Crystal  Symmetry  Case  Functional  Remark  Result
CoPt<sub>3</sub>  No. 221  shear strain of +1.2% between the [110] and [001] directions  DFT-PBEsol  -  lowest zone-center optical phonon frequency (negative if imaginary) 118.4 1/cm
Ba<sub>2</sub>HfO<sub>6</sub>Pd  No. 225  -  PET-OMat-S+D3(BJ) (machine-learned potential)  -  lowest zone-center optical phonon frequency (negative if imaginary) 117.8 1/cm; lattice thermal conductivity at 300 K, averaged over x, y and z 6.642 W/m·K; average lattice thermal conductivity of the isotopically pure crystal at 300 K 6.682 W/m·K
O<sub>3</sub>PbTa  No. 221  -  DFT-PBEsol  -  lowest zone-center optical phonon frequency (negative if imaginary) 55.62 1/cm
InNbO<sub>4</sub>  No. 30  -  r2SCAN+D3(BJ)  -  lowest zone-center optical phonon frequency (negative if imaginary) 129.4 1/cm; one-third of the trace of the high-frequency dielectric tensor 4.826; orientationally averaged refractive index in the long-wavelength limit 2.197
MgPdRhY  No. 216  -  SevenNet-l3i5 (machine-learned potential)  -  lowest zone-center optical phonon frequency (negative if imaginary) 94.79 1/cm
AsPd<sub>5</sub>Zn  No. 123  -  vdW-DF3-opt1  -  lowest zone-center optical phonon frequency (negative if imaginary) 86.91 1/cm
Nb<sub>2</sub>O<sub>5</sub>  No. 12  -  DFT-r2SCAN  doubtful: a label or description may not fit the structure that was computed  lowest zone-center optical phonon frequency (negative if imaginary) 85.20 1/cm
HfMg<sub>5</sub>  No. 65  -  PET-MAD-S 1.6 (machine-learned potential)  -  lowest zone-center optical phonon frequency (negative if imaginary) 145.7 1/cm
Br<sub>4</sub>KPdRb  No. 47  pressure: 3 GPa  DFT-HSE06  -  lowest zone-center optical phonon frequency (negative if imaginary) 67.34 1/cm
AgAuTi  No. 107  -  DFT-PBEsol  -  lowest zone-center optical phonon frequency (negative if imaginary) 137.7 1/cm
MgScPt  I4mm  on the lattice of MgScNi  DFT-r2SCAN  -  lowest zone-center optical phonon frequency (negative if imaginary) 174.1 1/cm
Ca3BrCl5  Amm2  -  DFT-r2SCAN  -  lowest zone-center optical phonon frequency (negative if imaginary) 53.21 1/cm; one-third of the trace of the high-frequency dielectric tensor 3.179; orientationally averaged refractive index in the long-wavelength limit 1.783
NiPd<sub>2</sub>Si<sub>6</sub>  No. 164  -  DFT-PBEsol  -  lowest zone-center optical phonon frequency (negative if imaginary) 42.27 1/cm; ρ<sub>ph</sub>(300 K) in the ab plane 20.29 uOhm cm; c-axis electron-phonon resistivity at 300 K 27.63 uOhm cm; dimensionless electron–phonon coupling λ<sub>el</sub>-ph 0.477; electron mean free path (EMFP) at 300 K 6.946 nm
Sr2MgPbS4  P2/m  -  DFT-PBEsol  -  lowest zone-center optical phonon frequency (negative if imaginary) 65.49 1/cm; one-third of the trace of the high-frequency dielectric tensor 6.424; orientationally averaged refractive index in the long-wavelength limit 2.534
In3AlSb2As2  C2  -  SevenNet-l3i5 (machine-learned potential)  -  lowest zone-center optical phonon frequency (negative if imaginary) 47.22 1/cm
MoWSe2Te2  P-6m2  -  rVV10  -  lowest zone-center optical phonon frequency (negative if imaginary) 21.62 1/cm
In2SnF4  I4/mmm  -  rVV10  -  lowest zone-center optical phonon frequency (negative if imaginary) 43.73 1/cm
Y5Ge2O12  C2/m  -  DFT-PBEsol  -  lowest zone-center optical phonon frequency (negative if imaginary) 119.4 1/cm
CoGaMn  No. 107  -  PET-OMat-S (machine-learned potential)  -  lowest zone-center optical phonon frequency (negative if imaginary) 193.6 1/cm
Cl<sub>2</sub>SZn<sub>2</sub>  No. 164  -  PET-OMat-S+D3(BJ) (machine-learned potential)  -  lowest zone-center optical phonon frequency (negative if imaginary) 42.03 1/cm
GaInIr<sub>2</sub>  No. 123  -  optPBE-vdW  -  lowest zone-center optical phonon frequency (negative if imaginary) 54.98 1/cm
Cr<sub>2</sub>S<sub>3</sub>Se  No. 156  pressure: 2 GPa  PET-MAD-S 1.6+D3(BJ) (machine-learned potential)  -  lowest zone-center optical phonon frequency (negative if imaginary) 27.41 1/cm
K2PbSTe  P21/m  +3.6% shear strain between [100] and [010]  DFT-r2SCAN  -  lowest zone-center optical phonon frequency (negative if imaginary) 35.53 1/cm; one-third of the trace of the high-frequency dielectric tensor 5.003; orientationally averaged refractive index in the long-wavelength limit 2.237
Hf<sub>3</sub>Pd  No. 123  -  HSE12s  -  lowest zone-center optical phonon frequency (negative if imaginary) 89.23 1/cm